DFT results

r2SCAN predicts that BaBeH₄ [P4₂/nmc] has an E(VB) − E(VB−1) of 0.00 eV. r2SCAN gives Ca5Ga2As6 [Pbam] an E(VB) − E(VB−1) of 0.00 eV.